Simulation summary

PBE run on AlNZr₂ MAX phase, Sn-on-Al substitution (Sn_Al), 1 out of 8 finished: substitution energy E_sub = -0.30 eV
r2SCAN+D3(BJ)-ATM run on trigonal SSe₃TaW [#156] (remark: doubtful) finished: density of states N(E) averaged over approximately EF ± 0.4 eV = 0.361 states/eV per atom
LDA run on In4AsP3 [Amm2] finished: mean atomic volume = 25.3 Å³ per atom
LDA (VWN) run on FeNi, (001) thin film, film thickness ~8 Å, {311}-oriented with respect to the parent cubic axes finished: net spin moment = 1.68 Bohr magnetons per atom
PBEsol run on tetragonal ClFeO₃Sr₂(100) [#129], d_slab = 5.8 Å (remark: not the ground state) finished: WF = 3.17 eV
RPBE run on Heusler Co₂FeIn [#225] finished: net spin moment = 1.27 Bohr magnetons per atom
HSE06 run on marcasite-type OsSb₂(100), d_slab = 14.9 Å (remark: doubtful) finished: WF = 4.74 eV
PBE run on L12 Ni₃Pt(111), d_slab = 6.3 Å finished: surface energy per unit area = 1.76 J m⁻²
CHGNet 0.3.0 (machine-learned potential) run on hexagonal Br₅Mg₄P(101̄0) [#189], d_slab = 13.6 Å finished: surface energy per unit area = 0.07 J m⁻²
PBEsol run on Ti3C2N [Immm] finished: C–neighbour distance averaged over the 6 closest atoms = 2.132 Å
PBEsol run on NbWTe4, P substituting for Te (next to 1 Nb and 2 W) in a sheet, under +3% of biaxial strain in its plane, 1 in 24 (remark: doubtful) finished: WF = 4.91 eV
WC run on C15 TaV₂, neutral interstitial H atom (Hᵢ), simulation box of 24 atoms finished: density of states N(E) averaged over approximately EF ± 0.4 eV = 1.240 states/eV per atom
PBE+D3 run on MgCdZnO3 [P3m1], neutral Zn vacancy, 24-atom cell finished: net spin magnetization integrated over the cell = 2 Bohr magnetons, largest local magnetic moment (spin contribution) = 0.236 Bohr magnetons
HSE06@PBE run on monoclinic AsGaInP(010) [#8], d_slab = 4.1 Å finished: EA = 3.39 eV
PBEsol run on cubic Ag₂Ru(111) [#225], d_slab = 7.2 Å finished: computed Eg = 0.00 eV
PBE run on PtPdGeSi [Pmn21], (100) surface, 7.2 Å film finished: density of states N(E) averaged over approximately EF ± 0.2 eV = 0.393 states/eV per atom
PET-OMat-S (machine-learned potential) run on rutile O₂V(100) [#136], d_slab = 6.8 Å finished: surface energy per unit area = 1.04 J m⁻²
r2SCAN run on hexagonal MoN₂Zr [#187], neutral Mo monovacancy (V_Mo), simulation box of 32 atoms finished: density of states N(E) averaged over approximately EF ± 0.4 eV = 0.407 states/eV per atom
PBEsol run on monoclinic HfO₆SiZr [#3] finished: mean atomic volume = 20.6 Å³ per atom
LDA run on monoclinic Mo₂S₂SeTe [#8] (remark: doubtful) finished: electron effective mass m* = 0.56 m_e
PBEsol run on tetragonal Cu₂HgI₄(101), d_slab = 5.4 Å finished: surface energy per unit area = 0.13 J m⁻²
PBEsol run on La2Al3In [Pmm2], Ge substituting for Al (next to 3 Al), 1 in 12 finished: substitution energy E_sub = -0.46 eV
PBEsol run on AlB2-type B₂Nb(112̄0), d_slab = 7.7 Å finished: WF = 4.72 eV; vs observed: B2Nb (P6/mmm): work function = 3.65 eV (probably effective work function, type uncertain, thermionic emission)
HSEsol run on wurtzite BP(101̄0), d_slab = 11.1 Å finished: computed Eg = 1.26 eV; vs observed: bulk BP (adamantine, F-43m): band gap = 2.0 eV (300 K)